Formula, System, Theory, Remark, Result
gaseous BF3(NHMe2), name: (dimethylamine)trifluoroboron, ωB97X-D3(BJ), -, Hirshfeld atomic charge of B 0.23 e; Hirshfeld charge q(F) per atom -0.21 e; Hirshfeld charge on the dimethylamine ligand 0.42 e
gaseous BHMe⁺, "singlet, cation of: hydrido(methyl)boron", ωB97X-D3(BJ), -, Hirshfeld atomic charge of B 0.63 e; Hirshfeld charge on the terminal H atom bonded to the central B 0.08 e; total Hirshfeld charge of the methyl group 0.29 e
gaseous BCl(AsH3), name: (arsine)chloroboron, ωB97X-D3(BJ), the neutral has a lower form, Hirshfeld atomic charge of B -0.01 e; Hirshfeld atomic charge of Cl 0.00 e; Hirshfeld charge on the arsine ligand 0.01 e
gaseous BCl3⁺, "doublet, cation of: boron trichloride", ωB97X-D3(BJ), -, Hirshfeld atomic charge of B 0.24 e; least positive chlorine partial atomic charge (Hirshfeld) 0.15 e; highest Hirshfeld charge on any Cl atom 0.31 e; Hirshfeld spin population ρ_spin(B) 0.02; lowest Hirshfeld spin population on a single Cl atom 0.00; highest Cl Hirshfeld spin population 0.49
gaseous BCl3(OMe2), name: trichloro(dimethyl ether)boron, ωB97X-D3(BJ), -, Hirshfeld atomic charge of B 0.10 e; least positive chlorine partial atomic charge (Hirshfeld) -0.16 e; highest Hirshfeld charge on any Cl atom -0.14 e; Hirshfeld charge on the dimethyl ether ligand 0.35 e
gaseous BBr3(PMe3)⁺, "doublet, cation of: tribromo(trimethylphosphine)boron", ωB97X-D3(BJ), -, Hirshfeld atomic charge of B -0.02 e; least positive bromine partial atomic charge (Hirshfeld) -0.01 e; highest Hirshfeld charge on any Br atom 0.18 e; Hirshfeld charge on the trimethylphosphine ligand 0.68 e; Hirshfeld spin population ρ_spin(B) 0.02; lowest Hirshfeld spin population on a single Br atom 0.00
gaseous BH(NH3)⁺, "doublet, cation of: amminehydridoboron", ωB97X-D3(BJ), -, Hirshfeld atomic charge of B 0.35 e; Hirshfeld charge on the terminal H atom bonded to the central B 0.01 e; q_Hirshfeld(NH3) 0.64 e; Hirshfeld spin population ρ_spin(B) 0.83; Hirshfeld spin population ρ_spin of the single-atom H substituent on the central B 0.06; Hirshfeld spin population ρs(NH₃) 0.11
gaseous BH(NMe3), name: hydrido(trimethylamine)boron, ωB97X-D3(BJ), a ground state's spin is unsure, Hirshfeld atomic charge of B -0.27 e; Hirshfeld charge on the terminal H atom bonded to the central B -0.11 e; Hirshfeld charge on the trimethylamine ligand 0.38 e
gaseous BCl2(OMe), name: dichloro(methoxy)borane, ωB97X-D3(BJ), -, Hirshfeld atomic charge of B 0.22 e; Hirshfeld charge q(Cl) per atom -0.08 e; Hirshfeld partial charge on the methoxido ligand -0.06 e
gaseous BCl(NMe2)⁺, "singlet, cation of: chloro(dimethylamido)boron", ωB97X-D3(BJ), -, Hirshfeld atomic charge of B 0.42 e; Hirshfeld atomic charge of Cl 0.20 e; partial charge of the N(CH₃)₂ ligand by Hirshfeld partitioning 0.38 e
gaseous B(O)Me⁺, "doublet, cation of: methyloxoboron", ωB97X-D3(BJ), -, Hirshfeld atomic charge of B 0.61 e; Hirshfeld atomic charge of O 0.08 e; total Hirshfeld charge of the methyl group 0.30 e; Hirshfeld spin population ρ_spin(B) 0.09; Hirshfeld spin population ρ_spin(O) 0.87; Hirshfeld spin population on the methyl ligand 0.04
gaseous BCl2(OPh)⁺, "doublet, cation of: dichloro(phenoxy)borane", ωB97X-D3(BJ), -, Hirshfeld atomic charge of B 0.25 e; least positive chlorine partial atomic charge (Hirshfeld) 0.01 e; highest Hirshfeld charge on any Cl atom 0.03 e; Hirshfeld charge on the phenoxo ligand 0.72 e; Hirshfeld spin population ρ_spin(B) 0.01; unpaired spin population on each chlorine from Hirshfeld analysis 0.01
gaseous BHCl2, name: dichloroborane, ωB97X-D3(BJ), -, Hirshfeld atomic charge of B 0.16 e; Hirshfeld atomic charge of H -0.04 e; Hirshfeld charge q(Cl) per atom -0.06 e
gaseous B(CF3)2⁻, "triplet, anion of: bis(trifluoromethyl)boron", ωB97X-D3(BJ), a ground state's spin is unsure, Hirshfeld atomic charge of B -0.25 e; Hirshfeld charge on each trifluoromethyl ligand -0.37 e; Hirshfeld spin population ρ_spin(B) 1.41; Hirshfeld spin population on each trifluoromethyl ligand 0.30
gaseous BH2(NCO)⁺, "doublet, cation of: (isocyanato)borane", ωB97X-D3(BJ), -, Hirshfeld atomic charge of B 0.38 e; Hirshfeld charge q(H) per atom 0.09 e; Hirshfeld charge on the isocyanato ligand 0.44 e; Hirshfeld spin population ρ_spin(B) 0.12; unpaired spin population on each hydrogen from Hirshfeld analysis 0.15; Hirshfeld spin population on the isocyanato ligand 0.59
gaseous BCl2(OEt), name: dichloro(ethoxy)borane, ωB97X-D3(BJ), -, Hirshfeld atomic charge of B 0.21 e; least positive chlorine partial atomic charge (Hirshfeld) -0.09 e; highest Hirshfeld charge on any Cl atom -0.08 e; Hirshfeld partial charge of the ethoxo group -0.05 e
gaseous BCl2I⁻, "doublet, anion of: dichloroiodoborane", ωB97X-D3(BJ), -, Hirshfeld atomic charge of B -0.15 e; Hirshfeld charge q(Cl) per atom -0.26 e; Hirshfeld atomic charge of I -0.33 e; Hirshfeld spin population ρ_spin(B) 0.65; unpaired spin population on each chlorine from Hirshfeld analysis 0.11; Hirshfeld spin population ρ_spin(I) 0.13
gaseous B(SH)3, name: tris(sulfanyl)borane, ωB97X-D3(BJ), -, Hirshfeld atomic charge of B 0.03 e; net charge on each mercapto group from Hirshfeld population analysis -0.01 e
gaseous BCl(NMe3), name: chloro(trimethylamine)boron, ωB97X-D3(BJ), -, Hirshfeld atomic charge of B -0.20 e; Hirshfeld atomic charge of Cl -0.15 e; Hirshfeld charge on the trimethylamine ligand 0.35 e
gaseous BH2(OH2)⁺, "singlet, cation of: aquadihydridoboron", ωB97X-D3(BJ), -, Hirshfeld atomic charge of B 0.39 e; Hirshfeld charge per terminal H on the central B atom 0.01 e; Hirshfeld charge on the aqua ligand 0.60 e
gaseous BCl(OH)2, name: chlorodihydroxyborane, ωB97X-D3(BJ), -, Hirshfeld atomic charge of B 0.27 e; Hirshfeld atomic charge of Cl -0.13 e; q_Hirshfeld per OH ligand -0.07 e
gaseous BMeI⁻, "singlet, anion of: iodo(methyl)boron", ωB97X-D3(BJ), -, Hirshfeld atomic charge of B -0.31 e; total Hirshfeld charge of the methyl group -0.23 e; Hirshfeld atomic charge of I -0.46 e
gaseous BMe(NH2)⁻, "singlet, anion of: amido(methyl)boron", ωB97X-D3(BJ), more diffuse functions might bind the anion more, Hirshfeld atomic charge of B -0.47 e; total Hirshfeld charge of the methyl group -0.32 e; Hirshfeld fragment charge of the amide (NH2) ligand -0.22 e
gaseous BHMe⁻, "singlet, anion of: hydrido(methyl)boron", ωB97X-D3(BJ), -, Hirshfeld atomic charge of B -0.54 e; Hirshfeld charge on the terminal H atom bonded to the central B -0.16 e; total Hirshfeld charge of the methyl group -0.31 e